Calculated properties

formula; symmetry; functional; density-of-states mass of the electrons [mₑ]; electron mass in the lightest direction [mₑ]; electron mass in the heaviest direction [mₑ]; electrons' distance to the next band at their edge [eV]; density-of-states mass of the holes [mₑ]; hole mass in the lightest direction [mₑ]
rhombohedral AlGePo; R-3m; r²SCAN+rVV10; 0.06; 0.06; 0.13; 0.96; 0.38; 0.09